Calculated properties

According to GGA-PBEsol, the Ca-Au compound CaAu5 [No. 216] (-3% biaxial strain parallel to (111), zero out-of-plane strain) has a density of states within about 0.2 eV of the Fermi level of 0.331 states/eV per atom, an energy relative to the unstrained cell of 34.43 meV/atom and a mean in-plane stress, positive in tension of -10.47 GPa. According to PET-MAD-S 1.6 (machine-learned potential), the Hf-Zr-Ti-W compound HfZrTi2W8 [No. 156] (biaxially strained by +2.4% in the (0001) plane) has an energy relative to the unstrained cell of 21.54 meV/atom and a mean in-plane stress, positive in tension of 7.961 GPa.